First-principles data

hybrid DFT (HSE06) gives near-interface Zn_Si in a-SiO2/a-InGaZnO4 (model 2) (a-SiO2 side, 1.6 Å from interface 2, site with 4 O nearest neighbors) (remark: one site in one model; a metastable level; includes a wider rearrangement of the stack; not converged with the cell's size; this method missed its lab check; includes rebonding) a mass-weighted structural difference between the equilibrium geometries in charge states 0 and -1 of 28.7 amu^½ Å. hybrid DFT (HSE06) gives a vacant silicon site paired with the hydrogen interstitial in β-Si3N4 (spin magnetic moments of 0 and 1 μB in charge states -1 and -2, respectively, metastable in charge state -2) (remark: one charge is never the lowest (negative U)) a generalised configuration coordinate offset ΔQ between the -1 and -2 charge states of 3.91 amu^½ Å and a largest atomic displacement between the -1 and -2 charge states of 0.87 Å.